DFT (LDA) run on rhombohedral YSc2In2N5 (R3m), (0001)-plane biaxial strain: +2% finished: computed smallest valence-to-conduction band gap at the same k-point = 1.808 eV